amorphous Ge-S-Sb (30 at.% S and 20 at.% Sb, balance Ge) by r²SCAN+rVV10 (remark: a learned potential made the glass; this method failed its lab check; its conductivities tend to be low) => Allen-Feldman thermal conductivity (600 K) 0.224 W/(m K)
amorphous Ti₀.₆Zr₀.₂₅Al₀.₁₅O₁.₉₃ by r²SCAN+rVV10 (remark: a learned potential made the glass; this method failed its lab check; its conductivities tend to be low) => Allen-Feldman thermal conductivity (600 K) 1.39 W/(m K)
amorphous Hf₀.₆La₀.₃Si₀.₁O₁.₈₅ by r²SCAN+rVV10 (remark: a learned potential made the glass; this method failed its lab check; its conductivities tend to be low) => Allen-Feldman thermal conductivity (600 K) 0.863 W/(m K)
amorphous Ge₀.₄S₀.₃₁Te₀.₁₆As₀.₁₃ by r²SCAN+rVV10 (remark: a learned potential made the glass; this method failed its lab check; its conductivities tend to be low) => Allen-Feldman thermal conductivity (600 K) 0.188 W/(m K)
amorphous C-Si (45 at.% Si, balance C, 2.660 g/cc) by r²SCAN+rVV10 (remark: a learned potential made the glass; the glass is under strong stress; this method failed its lab check; its conductivities tend to be low) => Allen-Feldman thermal conductivity (600 K) 1.63 W/(m K)
amorphous Te₀.₈₃Ge₀.₁S₀.₀₇ by r²SCAN+rVV10 (remark: a learned potential made the glass; this method failed its lab check; its conductivities tend to be low) => Allen-Feldman thermal conductivity (600 K) 0.132 W/(m K)
amorphous silicon aluminum oxynitride (Si₀.₅₄Al₀.₄₆O₀.₈₆₇N₀.₆₀₂) by r²SCAN+rVV10 (remark: a learned potential made the glass; this method failed its lab check; its conductivities tend to be low) => Allen-Feldman thermal conductivity (600 K) 1.56 W/(m K)
amorphous CH (atomic ratio C:H = 79:21, 2.713 g/cc) by r²SCAN+rVV10 (remark: a learned potential made the glass; the glass is under strong stress; this method failed its lab check; its conductivities tend to be low) => Allen-Feldman thermal conductivity (100 K) 0.406 W/(m K), Allen-Feldman thermal conductivity (150 K) 0.775 W/(m K), Allen-Feldman thermal conductivity (200 K) 1.16 W/(m K), Allen-Feldman thermal conductivity (250 K) 1.52 W/(m K), Allen-Feldman thermal conductivity (400 K) 2.32 W/(m K), Allen-Feldman thermal conductivity (500 K) 2.65 W/(m K)
amorphous Si-N (18 at.% N, balance Si, 2.577 g/cc) by r²SCAN+rVV10 (remark: a learned potential made the glass; this method failed its lab check; its conductivities tend to be low) => Allen-Feldman thermal conductivity (100 K) 0.447 W/(m K), Allen-Feldman thermal conductivity (150 K) 0.611 W/(m K), Allen-Feldman thermal conductivity (200 K) 0.709 W/(m K), Allen-Feldman thermal conductivity (250 K) 0.769 W/(m K), Allen-Feldman thermal conductivity (400 K) 0.850 W/(m K), Allen-Feldman thermal conductivity (500 K) 0.872 W/(m K)
amorphous Si51Ca49 oxide by r²SCAN+rVV10 (remark: a learned potential made the glass; this method failed its lab check; its conductivities tend to be low) => Allen-Feldman thermal conductivity (600 K) 0.940 W/(m K)
amorphous indium gallium oxide (In₀.₆₇Ga₀.₃₃O₁.₅) by r²SCAN+rVV10 (remark: a learned potential made the glass; this method failed its lab check; its conductivities tend to be low) => Allen-Feldman thermal conductivity (600 K) 0.852 W/(m K)
amorphous Sn74In19Si7 oxide by r²SCAN+rVV10 (remark: a learned potential made the glass; this method failed its lab check; its conductivities tend to be low) => Allen-Feldman thermal conductivity (100 K) 0.413 W/(m K), Allen-Feldman thermal conductivity (150 K) 0.548 W/(m K), Allen-Feldman thermal conductivity (200 K) 0.642 W/(m K), Allen-Feldman thermal conductivity (250 K) 0.708 W/(m K), Allen-Feldman thermal conductivity (400 K) 0.812 W/(m K), Allen-Feldman thermal conductivity (500 K) 0.844 W/(m K)
amorphous Sn₀.₅₅Ga₀.₂₅Si₀.₂O₁.₈₈ by r²SCAN+rVV10 (remark: a learned potential made the glass; this method failed its lab check; its conductivities tend to be low) => Allen-Feldman thermal conductivity (600 K) 0.868 W/(m K)
amorphous Hf67Zr33 oxynitride with 14% N by r²SCAN+rVV10 (remark: a learned potential made the glass; this method failed its lab check; its conductivities tend to be low) => Allen-Feldman thermal conductivity (100 K) 0.417 W/(m K), Allen-Feldman thermal conductivity (150 K) 0.585 W/(m K), Allen-Feldman thermal conductivity (200 K) 0.711 W/(m K), Allen-Feldman thermal conductivity (250 K) 0.802 W/(m K), Allen-Feldman thermal conductivity (400 K) 0.948 W/(m K), Allen-Feldman thermal conductivity (500 K) 0.993 W/(m K)
amorphous Hf₀.₄₅Al₀.₂₆Zr₀.₂₂Ti₀.₀₇O₁.₈₇ by r²SCAN+rVV10 (remark: a learned potential made the glass; this method failed its lab check; its conductivities tend to be low) => Allen-Feldman thermal conductivity (600 K) 1.11 W/(m K)
amorphous Zn67Al33 oxide by r²SCAN+rVV10 (remark: a learned potential made the glass; this method failed its lab check; its conductivities tend to be low) => Allen-Feldman thermal conductivity (100 K) 0.439 W/(m K), Allen-Feldman thermal conductivity (150 K) 0.571 W/(m K), Allen-Feldman thermal conductivity (200 K) 0.661 W/(m K), Allen-Feldman thermal conductivity (250 K) 0.724 W/(m K), Allen-Feldman thermal conductivity (400 K) 0.826 W/(m K), Allen-Feldman thermal conductivity (500 K) 0.858 W/(m K)
amorphous La₀.₆Ti₀.₂₅Zr₀.₁Ta₀.₀₅O₁.₇₂ by r²SCAN+rVV10 (remark: a learned potential made the glass; this method failed its lab check; its conductivities tend to be low) => Allen-Feldman thermal conductivity (600 K) 0.860 W/(m K)
amorphous Ge50Se31Te19 by r²SCAN+rVV10 (remark: a learned potential made the glass; this method failed its lab check; its conductivities tend to be low) => Allen-Feldman thermal conductivity (100 K) 0.172 W/(m K), Allen-Feldman thermal conductivity (150 K) 0.183 W/(m K), Allen-Feldman thermal conductivity (200 K) 0.187 W/(m K), Allen-Feldman thermal conductivity (250 K) 0.190 W/(m K), Allen-Feldman thermal conductivity (400 K) 0.192 W/(m K), Allen-Feldman thermal conductivity (500 K) 0.193 W/(m K)
amorphous SnInGaOx (Sn:In:Ga = 72:23:5) by r²SCAN+rVV10 (remark: a learned potential made the glass; this method failed its lab check; its conductivities tend to be low) => Allen-Feldman thermal conductivity (100 K) 0.423 W/(m K), Allen-Feldman thermal conductivity (150 K) 0.565 W/(m K), Allen-Feldman thermal conductivity (200 K) 0.665 W/(m K), Allen-Feldman thermal conductivity (250 K) 0.736 W/(m K), Allen-Feldman thermal conductivity (400 K) 0.847 W/(m K), Allen-Feldman thermal conductivity (500 K) 0.881 W/(m K)
amorphous S₀.₆₉Se₀.₂₄As₀.₀₇ by r²SCAN+rVV10 (remark: a learned potential made the glass; this method failed its lab check; its conductivities tend to be low) => Allen-Feldman thermal conductivity (600 K) 0.141 W/(m K)
amorphous Se₀.₄₈Ge₀.₃₅As₀.₁₇ by r²SCAN+rVV10 (remark: a learned potential made the glass; this method failed its lab check; its conductivities tend to be low) => Allen-Feldman thermal conductivity (600 K) 0.184 W/(m K)
amorphous Zn₀.₆₅Mg₀.₂₁Ga₀.₀₇W₀.₀₇O₁.₁₈ by r²SCAN+rVV10 (remark: a learned potential made the glass; this method failed its lab check; its conductivities tend to be low) => Allen-Feldman thermal conductivity (100 K) 0.431 W/(m K), Allen-Feldman thermal conductivity (150 K) 0.566 W/(m K), Allen-Feldman thermal conductivity (200 K) 0.656 W/(m K), Allen-Feldman thermal conductivity (250 K) 0.718 W/(m K), Allen-Feldman thermal conductivity (400 K) 0.812 W/(m K), Allen-Feldman thermal conductivity (500 K) 0.840 W/(m K)
amorphous Al₀.₆₅Ti₀.₁₉Hf₀.₁₆O₁.₆₈ by r²SCAN+rVV10 (remark: a learned potential made the glass; this method failed its lab check; its conductivities tend to be low) => Allen-Feldman thermal conductivity (600 K) 1.43 W/(m K)
amorphous silicon barium magnesium oxynitride (Si₀.₅₉Ba₀.₂₈Mg₀.₁₃O₀.₇₄₆N₀.₅₆₃) by r²SCAN+rVV10 (remark: a learned potential made the glass; this method failed its lab check; its conductivities tend to be low) => Allen-Feldman thermal conductivity (600 K) 0.787 W/(m K)